DFT results

Formula	Space group	Theory	Computed largest energy gap near the Fermi level [eV]	Computed energy separation between the highest filled and lowest empty states [eV]
Hf$_3$GeO$_8$	I$\bar{4}$2m	HSE12s	6.709	6.709